DFT results

[DFT-LDA] Cr2BiTe6 in P-31m: net spin moment = 0.48 Bohr magnetons per atom
[DFT-LDA] Al₂InAs₃ in Imm2, +2% axial strain in the [001] direction: electron effective mass = 0.07 m_0
[r²SCAN] Bi₂UO₆ in P3̄m1, +1.5% equibiaxial strain in (0001): strain energy = 4.742 meV/atom, mean in-plane stress σ_∥ (positive = tensile) = 3.586 GPa
[HLE17] BaS in Pm-3m, at 3 GPa: harmonic average of the effective mass of holes over crystal directions = 0.564 m_0
[GFN1-xTB (tight binding)] PbCu₇ in Fm3̄m (remark: without LO-TO splitting): highest Γ-point phonon frequency = 174 cm^-1
[HSE] Ca2SbH in P4/nmm: calculated bandgap = 0.99 eV
[DFT-LDA] Ti₂Hf₂SSe₇ in P3m1: N(E) within ~0.4 eV of E_F = 0.299 states/eV per atom
[HSE] Ta₂BaKO₆ in Fm3̄m (remark: doubtful: it includes the strain energy of another functional's geometry): ΔE_f = -2.90 eV/atom